Calculations on Lu3Se2S2 in C2/m with r²SCAN+rVV10 yield a majority-minus-minority spin polarisation of the current of 0.00 %, an rms Fermi velocity of 7.11 10⁵ m/s, a minimum plasma energy ħω_p over all directions of 2.91 eV, a ρ_0λ of 28.7 10⁻¹⁶ Ω m², a best-axis ρλ product of 19.8 10⁻¹⁶ Ω m² and a ρλ figure of merit along the least favorable axis of 39.8 10⁻¹⁶ Ω m².